When oxygen vacancy in 1:2:1 amorphous In-Ga-Zn oxide (In:Ga:Zn cation ratio) (171-atom sample no. 7, Fermi level at the conduction band minimum, against ½O2) is calculated with HISS (remark: a learned potential made the glass; not checked against measurements), the ΔE_f of the most stable configuration among the sites, q = +2 is 2.97 eV and the ΔE_f of the most stable configuration among the sites, q = 0 is 2.60 eV.

When oxygen vacancy (V_O) in amorphous InGaZnO₄ quenched at 270 K/ps (168-atom sample no. 1, Fermi level at the conduction band minimum, against ½O2) is calculated with hybrid DFT (HSE06) (remark: a learned potential made the glass; not checked against measurements), the ΔE_f of the most stable configuration among the sites, q = 0 is 2.65 eV.

When O-site vacancy in 1:1 In:Ga amorphous oxide (cation atomic ratio) (180-atom sample no. 8, Fermi level at the conduction band minimum, against ½O2) is calculated with HISS (remark: a learned potential made the glass; not checked against measurements; corrected for the glass's own relaxation), the ΔE_f of the most stable configuration among the sites, q = +2 is 2.76 eV.

We ran HISS on H interstitial in amorphous In-Ga-Zn-O (In:Ga:Zn = 10:1:1) (177-atom sample no. 6, Fermi level at the conduction band minimum, against ½H2) (remark: a learned potential made the glass; not checked against measurements) and found that its ΔE_f of the most stable configuration among the sites, q = +1 is -1.24 eV and its formation energy of the charge -1 defect at its most stable site, with only hydrides counted in the -1 state is 0.25 eV.